| compound | symmetry | method | remark | net spin moment [μB per atom] | experiment |
|---|---|---|---|---|---|
| BaBiO2Br | Cmcm | HSE06 | - | 0.00 | - |
| MgThN2 | R-3m | r2SCAN | - | 0.00 | - |
| hexagonal Al3Ta4 | P6/mmm, hexagonal | r2SCAN | - | 0.00 | - |
| rhombohedral MnNiO3 | R3c, rhombohedral | r2SCAN+U | - | 0.20 | MnNiO3 (R-3): saturation moment per atom = 0.088 μB (298 K, room temperature, not ground state) |
| tetragonal Ag2BaGeS4 | I-42m, tetragonal | r2SCAN+rVV10 | - | 0.00 | - |
| hexagonal Mg2PtSi | P6_3/mmc, hexagonal | r2SCAN+rVV10 | - | 0.00 | - |
| cubic AgBr6IrRb2 | Fm-3m, cubic | r2SCAN+rVV10 | - | 0.00 | - |
| cubic PtYb | Pm-3m, cubic | PBE | - | 0.11 | - |
| MnFeScO4 | Imma | r2SCAN | - | 0.00 | - |
| cubic CrF3Mg | Pm-3m, cubic | r2SCAN | - | 1.00 | - |
| monoclinic N3PSi | P2_1, monoclinic | r2SCAN | - | 0.00 | - |
| trigonal AgAlS2 | P3m1, trigonal | r2SCANh | - | 0.00 | - |
| triclinic H3IO2 | P-1, triclinic | r2SCAN+D4 | - | 0.00 | - |
| MgS2 | P-421m | HSEsol | - | 0.00 | - |
| Cu4ZnFeGe2S8 | Amm2 | r2SCAN | - | 0.00 | - |
| Ni3SiW2 Laves phase | - | PBE | - | 0.00 | - |
| rhombohedral Au4MgSn5 | R3m, rhombohedral | r2SCAN | - | 0.00 | - |
| monoclinic In2MgSe4 | C2/m, monoclinic | r2SCAN | - | 0.00 | - |
| LiMo2BO8 | P2 | r2SCAN | - | 0.00 | - |
| cubic Ac2AlAu | Fm-3m, cubic | r2SCAN | - | 0.00 | - |
| rhombohedral B2MgO2Ti2 | R-3m, rhombohedral | PBE | - | 0.00 | - |
| rhombohedral LiPt2Se3 | R-3m, rhombohedral | r2SCAN | - | 0.00 | - |
| tetragonal Na4S4Ti | P-42_1c, tetragonal | r2SCAN+rVV10 | - | 0.00 | - |
| cubic GdH6K2Re | Fm-3m, cubic | r2SCAN | - | 0.70 | - |
| tetragonal AgI2In | I4/mcm, tetragonal | r2SCAN+rVV10 | - | 0.00 | - |
| ScPd2Au | Pmmn | r2SCAN | - | 0.00 | - |
| orthorhombic BrN3OTh3 | Cmcm, orthorhombic | r2SCAN+rVV10 | - | 0.00 | - |
| trigonal CrCsF3 | P3_121, trigonal | r2SCAN+rVV10 | - | 0.80 | - |
| monoclinic Fe2LaO6Sr | C2/m, monoclinic | r2SCAN+U | the magnetic order is undecided | 0.40 | - |
| CsFeCu3As2 | P-3m1 | r2SCAN+rVV10 | the magnetic order is undecided | 0.42 | - |
| RbAlF4 | P4/mbm | r2SCAN0 | - | 0.00 | - |
| Ba3RhSe5 | P63/mcm | r2SCAN | - | 0.00 | - |